We ran DFT (r2SCAN) on Ca4Pt2AgAu (space group R-3m) and found that its mean interband ε″ (800–2500 nm) is 15.
When TbNi2P2 (space group I4/mmm) is calculated with DFT (r2SCAN), the mean interband ε″ (800–2500 nm) is 26.
When La3Rh4Sn4 (space group Immm) is calculated with DFT (r2SCAN), the mean interband ε″ (800–2500 nm) is 29.
We ran DFT (r2SCAN) on Ti5Ir4Ga (space group P4/mmm) and found that its mean interband ε″ (800–2500 nm) is 41.
When Ta4WMn5 (space group P4/mmm) is calculated with DFT (r2SCAN), the mean interband ε″ (800–2500 nm) is 19.
When LaNiAl3 (space group Pnma) is calculated with DFT (r2SCAN), the mean interband ε″ (800–2500 nm) is 34.
We ran DFT (r2SCAN) on NbW3Be8 (space group P3m1) and found that its mean interband ε″ (800–2500 nm) is 37.
We ran DFT (r2SCAN) on MgHf4In5 (space group P4/mmm) and found that its mean interband ε″ (800–2500 nm) is 33.
When Ti4Fe (space group I4/mmm) is calculated with DFT (r2SCAN), the mean interband ε″ (800–2500 nm) is 42.
When Co2RhTe6 (space group C2/m) is calculated with DFT (r2SCAN), the mean interband ε″ (800–2500 nm) is 23.
When Sc3IrAl3Ge2 (space group P-62m) is calculated with DFT (r2SCAN), the mean interband ε″ (800–2500 nm) is 13.
When Zr2ZnN (space group R-3m) is calculated with DFT (r2SCAN), the mean interband ε″ (800–2500 nm) is 25.
We ran DFT (r2SCAN) on MoSb2Se (space group P21/c) and found that its mean interband ε″ (800–2500 nm) is 8.5.
When AcRh2Si (space group Cmcm) is calculated with DFT (r2SCAN), the mean interband ε″ (800–2500 nm) is 31.
When Fe3InSnS2 (space group R-3m) is calculated with DFT (r2SCAN), the mean interband ε″ (800–2500 nm) is 28.
We ran DFT (r2SCAN) on BaAgGaSn2 (space group I-4m2) and found that its mean interband ε″ (800–2500 nm) is 31.
When Y2Au4ZnSi3 (space group P-4m2) is calculated with DFT (r2SCAN), the mean interband ε″ (800–2500 nm) is 29.
When La2FeAgC (space group P4/mmm) is calculated with DFT (r2SCAN), the mean interband ε″ (800–2500 nm) is 27.
When Ti2TaB (space group Cmcm) is calculated with DFT (r2SCAN), the mean interband ε″ (800–2500 nm) is 38.
When Zr3RhPt2Zn3 (space group P-62m) is calculated with DFT (r2SCAN), the mean interband ε″ (800–2500 nm) is 41.
We ran r2SCAN+rVV10 on Ba3Pt2Sb3 (space group Cmcm) and found that its mean interband ε″ (800–2500 nm) is 13.
When TiVGa2 (space group P4/mmm) is calculated with DFT (r2SCAN), the mean interband ε″ (800–2500 nm) is 30.
We ran DFT (r2SCAN) on CrMn2CoN (space group P4/mmm) and found that its mean interband ε″ (800–2500 nm) is 22.
We ran r2SCAN+rVV10 on LaYSb (space group I4/mmm) and found that its mean interband ε″ (800–2500 nm) is 24.